First-principles data

Compound & Space group & System & Functional & Remark & Result \\
\hline
delafossite copper(I) gallium oxide & - & Cu-site Cr, 25% Cr-doped & GGA-PBEsol & - & net spin magnetisation per cell 4.971 μ_B; highest spin magnetic moment among all atomic sites 3.254 μ_B \\
SrPdCuGe₂ & I4̄m2, tetragonal & In(Ge) defect, 1-in-10 replacement & GGA-PBEsol & - & density of states N(E) averaged over approximately E$_F$ ± 0.4 eV 0.436 states/eV per atom \\
SbH$_4$Br & P4/nmm & - & LAK & doubtful: it includes the strain energy of another functional's geometry & E$_f$ 0.00 eV atom⁻¹ \\
UMoB$_4$ & Cmmm & - & LDA & - & density of states N(E) averaged over approximately E$_F$ ± 0.4 eV 0.801 states/eV per atom \\
trirutile zinc tantalate & - & O-site C (site 1 of 2), 8.33% C-doped & r²SCAN & doubtful: two programs disagree under PBEsol & highest spin magnetic moment among all atomic sites 1.030 μ_B \\
Mg4In3 & Immm & (001) surface, 11.1 Å film & GGA-PBEsol & - & surface formation energy 0.79 J m⁻² \\
TeAsCl & - & atomically thin sheet & SCAN+rVV10 & doubtful & electron affinity 5.20 eV \\
Ti6Fe2CoIr3 & I4mm & - & GGA-PBEsol & - & E$_f$ -0.65 eV atom⁻¹ \\